compound, space group, theory, result
Sr5V3O13, P6_3/m, r2SCAN, mass density 4.07 g/cm^3; E_compound − E_competing phases 20 meV per atom; cohesion energy 5.89 eV/atom
In2GeTe, P-4m2, r²SCAN+rVV10, mass density 5.55 g/cm^3; cohesion energy 3.17 eV/atom
Ba3Er2O5Br2, I4/mmm, r2SCAN, mass density 6.55 g/cm^3; E_compound − E_competing phases -2 meV per atom
N2S3O5, P2_1/c, r²SCAN+rVV10, mass density 2.44 g/cm^3; E_compound − E_competing phases 207 meV per atom; cohesion energy 3.91 eV/atom